Computed values

Al diffusion along the Σ3(111)[1-10] symmetric tilt GB in fcc Cu / RPBE (remark: the same calculation in r2SCAN missed its lab check) / migration barrier of the pair of substitutional Al and a vacancy on Cu sites (along [1-10]): 0.66 eV / migration barrier of the pair of substitutional Al and a vacancy on Cu sites (along [11-2]): 0.66 eV